formula  symmetry  case  method  remark  result
clean m-HfO2(001)  -  surface Hf atom (bonded to 4 O, and to O of the adsorbate; 0.8 Å below the adsorbate-free surface's top heavy atom) beside intact adsorbed acetic acid, coverage 0.95 per nm²  r2SCAN on r2SCAN+rVV10 geometries  the surface is metastable, as it has a lower form; at best metastable, as a reacted form is lower; a bond of the surface opens  net Bader charge of the hafnium atom in the ground state 2.56 e; Bader charge of Hf with the core hole (hole charge included) 2.71 e
ZrHfO4  Pc, no. 7  pair made of a vacant oxygen site and magnesium on the hafnium site, polar orthorhombic phase, Hf and Zr in alternate (001) planes, charge 0, on the O site with 2 Hf at 2.04 to 2.13 Å and 1 Zr at 2.17 Å, atom: Hf with 6 O at 2.00 to 2.23 Å, 2.4 Å from the defect  r2SCAN  -  net Bader charge on Hf in the ground state 2.60 e; Δq_Bader(Hf) relative to the pristine bulk -0.06 e
pristine (101) facet of anatase TiO2  -  Hf atom (in Cl3Hf; bonded to 3 Cl, and to 3 O of the surface) of the adsorbed product of the step HfCl4 → HfCl3* + Cl*, coverage 0.86 per nm²  r2SCAN on r2SCAN+rVV10 geometries  the product may have lower forms  net Bader charge of the hafnium atom in the ground state 2.51 e; Bader charge of Hf with the core hole (hole charge included) 2.57 e; adsorbate Bader electron gain in the core-hole state (overstates charge transfer) 0.45
amorphous SiO2 with a surface OH density of 4.1 nm⁻²  -  Hf atom (in C16H41HfN4; bonded to 4 N, and to O of the surface) of reacted Hf(NEt2)4 (turned into C16H41HfN4 (with H from the slab, on O)), coverage 0.34 per nm²  r2SCAN on r2SCAN+rVV10 geometries  one small patch, and a learned potential made the glass; the surface is metastable, as it has a lower form; other products may be lower  net Bader charge of the hafnium atom in the ground state 2.40 e; Bader charge of Hf with the core hole (hole charge included) 2.40 e; adsorbate Bader electron gain in the core-hole state (overstates charge transfer) 0.11
clean (110) surface of tungsten  -  Hf atom (bonded to 4 Cl, and to 4 W of the surface) of intact adsorbed HfCl4, coverage 0.88 per nm²  r2SCAN on r2SCAN+rVV10 geometries  -  net Bader charge of the hafnium atom in the ground state 1.88 e; Bader charge of Hf with the core hole (hole charge included) 1.46 e; adsorbate Bader electron gain in the core-hole state (overstates charge transfer) 1.23
Ru  P63/mmc  Hf on Ru's site at the top of the slip by 1/3[1-100] on (0001)  r2SCAN  -  Q_Bader(Hf), site nearest the fault plane 1.62 e; nearest-neighbor distance of Hf on the site nearest the fault plane 2.682 Å; Bader charge of Hf far from the fault 1.61 e; shortest bond length of Hf in the bulk-like region away from the fault 2.708 Å; relaxation volume far from the fault 6.2 Å³
bare β-Ga2O3(010)  -  Hf atom (in Cl3Hf; bonded to 3 Cl, and to 2 O of the surface) of the adsorbed product of the step HfCl4 → HfCl3* + Cl*, coverage 0.73 per nm²  r2SCAN on r2SCAN+rVV10 geometries  the surface is metastable, as it has a lower form; the product may have lower forms  net Bader charge of the hafnium atom in the ground state 2.44 e; Bader charge of Hf with the core hole (hole charge included) 2.50 e; adsorbate Bader electron gain in the core-hole state (overstates charge transfer) 0.50
hydroxylated α-Al2O3(0001), with 15.3 bridging OH per nm²  -  Hf atom (bonded to 4 I, and to 3 O of the surface) of intact adsorbed HfI4, coverage 0.73 per nm²  r2SCAN on r2SCAN+rVV10 geometries  -  net Bader charge of the hafnium atom in the ground state 2.30 e; Bader charge of Hf with the core hole (hole charge included) 2.11 e; adsorbate Bader electron gain in the core-hole state (overstates charge transfer) 0.30
Ir(111) with a quarter monolayer of O adsorbed at fcc hollows in a (2×2) pattern  -  Hf atom (bonded to 4 N, and to O and Ir of the surface) of intact adsorbed Hf(NMe2)4, coverage 0.98 per nm²  r2SCAN on r2SCAN+rVV10 geometries  -  net Bader charge of the hafnium atom in the ground state 2.36 e; Bader charge of Hf with the core hole (hole charge included) 2.28 e; adsorbate Bader electron gain in the core-hole state (overstates charge transfer) 0.79